Formula, Symmetry, Case, Method, Remark, Result
OsGe, P213, -, TM, -, electron effective mass 3.55 m₀
NaCaClBr2, Cmcm, "Se dopant on a Br site (Se_Br), 1 out of 12", SCAN0, -, calculated gap between the highest occupied and lowest unoccupied levels 3.406 eV; net spin magnetization integrated over the cell 1 μ_B; maximum spin magnetic moment on a single atom 0.530 μ_B
Mg3SnSe4, I-42m, -, DFT-PBEsol, -, heat of formation -0.91 eV/atom
Ba2LaRuO6, P-1, "As dopant on an O site (As_O) (site 3 of 3), 1 out of 18", r2SCAN+rVV10, not the ground state, calculated maximum gap around the Fermi energy 0.731 eV; calculated gap between the highest occupied and lowest unoccupied levels 0.000 eV
Sc4As3Se, Cmmm, "neutral As vacancy (site 1 of 2), 32-atom cell, from the pure elements", r2SCAN+D3(BJ)-ATM, doubtful: it includes the strain energy of another functional's geometry, formation energy 4.09 eV
dinickel germanide, P63/mmc, "As dopant on a Ge site (As_Ge), 1 out of 12", BEEF-vdW, -, substitution energy E_sub 0.37 eV
La5GeSe4, I4/m, "neutral Ge-on-Se antisite defect (Ge_Se), 30 atoms/cell", rev-vdW-DF2, -, DOS within ~0.4 eV of EF 0.390 states/eV per atom
Pd2Ni, C2/m, -, DFT-PBEsol, -, lowest optical-branch frequency at the BZ center (negative for an imaginary mode) 66.72 cm-1
HfGe2SiO8, Pm, "Sb dopant on a Si site (Sb_Si), 1 out of 4", DFT-r2SCAN, -, a-axis lattice constant 4.503 Å; cell parameter along the b axis 2.939 Å; c lattice constant 9.054 Å; ⟨d⟩ from the doped site to its 6 NNs 2.013 Å; change in cell volume per atom 2.903 %
ScPd14Ag, P4/mmm, -, DFT-r2SCAN, -, a-axis lattice constant 5.558 Å; c lattice constant 7.888 Å
Al5Se8, F-43m, "(001) surface, 10.4 Å film", DFT-HSE06, -, WF 5.91 eV
CaPtAl, P-62m, -, vdW-DF-C09, -, calculated VBM–CBM gap 0.00 eV
Sn4S3Se2Te3, P3m1, "neutral Se vacancy (V_Se) (site 2 of 2), 36 atoms/cell", rVV10, -, DOS within ~0.4 eV of EF 0.400 states/eV per atom
MgAuF5, P-1, "neutral Mg vacancy, 28-atom cell", DFT-r2SCAN, -, net spin magnetization integrated over the cell 2 μ_B; maximum spin magnetic moment on a single atom 0.471 μ_B
Co2AgAl, P-6m2, "(11-20) surface, 4.0 Å film", DFT-r2SCAN, -, WF 4.36 eV
1T-platinum disulfide, -, "Fe dopant on a Pt site (Fe_Pt), 5.56% Fe doping", r2SCAN0, -, maximum spin magnetic moment on a single atom 1.226 μ_B
Zr2Te, C2/m, "(100) surface, slab thickness = 7.6 Å", r2SCAN+D3(BJ), -, DOS within ~0.2 eV of EF 1.071 states/eV per atom
Ca2Ni2Zn, Immm, "(100) surface, slab thickness = 8.2 Å", DFT-r2SCAN, -, nearest-neighbor distance averaged over all atoms 2.539 Å; distance between the top and bottom atomic planes of the slab 6.551 Å; shortest nearest-neighbor distance 2.315 Å
Ti4GaC2S, P-6m2, "neutral S-on-C antisite defect (S_C), 32-atom supercell, referenced to the pure elements", DFT-HSE06, doubtful: it includes the strain energy of another functional's geometry, formation energy 0.34 eV
BaIn2Te4, P4/nbm, "(101) surface, slab thickness = 5.4 Å", vdW-DF3-opt2, -, "calculated direct gap Eg,dir 1.591 eV"
tin sesquisulfide, -, "neutral S vacancy (V_S) (4-fold site) in a sheet, 30 atoms/cell", DFT-PBEsol, -, VBM depth below vacuum 5.16 eV
Ta2Se, P4/nmm, "Sb dopant on a Ta site (Sb_Ta) (13-fold site), 6.25% Sb doping", r2SCAN+D3(BJ), -, a-axis lattice constant 3.409 Å; c lattice constant 9.900 Å; ⟨d⟩ from the doped site to its 13 NNs 3.043 Å; change in cell volume per atom 2.342 %
Bi2Se2ClI, P3m1, "Ti substituting for Bi (6-fold site), 1 in 8", DFT (LDA), -, calculated maximum gap around the Fermi energy 1.037 eV; calculated gap between the highest occupied and lowest unoccupied levels 0.000 eV
Cs2Al2As2O9, P-1, "Sn dopant on an As site (Sn_As), 1 out of 8", MGGAC, -, net spin magnetization integrated over the cell 1.006 μ_B; maximum spin magnetic moment on a single atom 0.758 μ_B
Ti4FeZn, P4/mmm, "(110) surface, slab thickness = 6.2 Å", SevenNet-l3i5 (machine-learned potential), -, surface energy γ 1.45 J m⁻²
c-boron arsenide, -, "Zn-for-B substitution, substitution level 1/16", DFT-PBEsol, doubtful, substitution energy E_sub 1.29 eV
HfZrCN, P3m1, "(11-20) surface, slab thickness = 4.8 Å", r2SCAN+SOC, -, WF 3.41 eV
Ti2GaC MAX phase, P63/mmc, "vanadium dopant on a Ti site, 1 out of 16", r2SCAN+SOC, -, DOS within ~0.4 eV of EF 0.353 states/eV per atom
LaCu3S3, R-3, "Bi dopant on a S site (Bi_S), 1 out of 12", r2SCAN+D4, doubtful: it includes the strain energy of another functional's geometry, substitution energy E_sub 3.37 eV
karrooite (magnesium dititanate), Cmcm, "Ag dopant on a Mg site (Ag_Mg), 1 out of 6", DFT-PBEsol, -, substitution energy E_sub 6.81 eV
Sr2PdNiAs4, Amm2, -, DFT-r2SCAN, -, heat of formation -0.85 eV/atom
Ga7AlN6As2, P3m1, -, DFT-PBEsol, -, DOS within ~0.4 eV of EF 0.144 states/eV per atom